Simulation summary

According to r²SCAN+rVV10, Pa2NiBi4 (P-4m2) has a states at the Fermi level per eV per atom of its element (Pa 6d) of 0.26, a states at the Fermi level per eV per atom of its element (Pa 5f) of 2.44, a states at the Fermi level per eV per atom of its element (Ni 3d) of 0.29, a states at the Fermi level per eV per atom of its element (Bi 6s) of 0.015 and a states at the Fermi level per eV per atom of its element (Bi 6p) of 0.19.
According to r²SCAN+rVV10 shifted to the HSE06 gap, Fr2PtSe2 (Immm, no. 71) has a refractive index at 589 nm (along a) of 3.08, a refractive index at 589 nm (along b) of 2.62 and a refractive index at 589 nm (along c) of 2.29.
At the r²SCAN level, Ni2ScZr3 (Pmc2_1, no. 26) shows a permittivity at 633 nm (ε1) of -1.1 and a permittivity at 633 nm (ε2) of 22.
At the r²SCAN+rVV10 level, C20H20I2N8 (P-1, no. 2) shows an energy above hull of 294 meV/atom, a cohesive energy of 4.79 eV/atom, a density of 1.93 g/cm³ and a formation energy with spin-orbit coupling of 0.053 eV/atom.
At the r²SCAN level, Rb7NaZn2O6 (P-1) shows a mean Bader basin volume (Rb) of 26.0 Å³, a mean Bader basin volume (Na) of 9.4 Å³, a mean Bader basin volume (Zn) of 14.0 Å³ and a mean Bader basin volume (O) of 19.4 Å³.
According to r²SCAN, Sc3CuN (Imma) has a bulk modulus of 117 GPa.
According to r²SCAN+rVV10, CsP2PuS7 (P2_1/c, no. 14) has an energy above hull of 0.0 meV/atom, a cohesive energy of 4.04 eV/atom, a density of 3.86 g/cm³ and a formation energy with spin-orbit coupling of -1.018 eV/atom.
At the r²SCAN+U level, B2Ni4O25S6 (P-3, no. 147) shows a quadrupole coupling size (S) of 3.82 MHz and a highest NQR line (S) of 2.06 MHz.
At the r²SCAN level, Ag2GdO4Y (P-3m1, no. 164) shows a hole mass (in the ab plane) of 2.3 m_e and a hole mass (along c) of 12 m_e.
At the r²SCAN shifted to the HSE06 gap level, Ca3Cu2Si4O14 (C2/c) shows a theoretical onset above band gap of 0.07 eV, an onset of direct absorption at 10 per μm of 3.21 eV, a direct absorption at 589 nm of 0.00 per μm and an efficiency of an ideal solar cell 0.5 μm thick by direct absorption of 13.0 %.
According to r²SCAN, BCMo2 (Cmcm, no. 63) has an interband ε2 (3 eV) of 18 and an interband ε2 (5 eV) of 11.
According to r²SCAN+rVV10 shifted to the HSE06 gap, RbAmI6 (P-1) has a refractive index at 589 nm (at 33° from b) of 1.87, a refractive index at 589 nm (at 33° from c) of 2.00 and a refractive index at 589 nm (at 44° from a) of 4.06.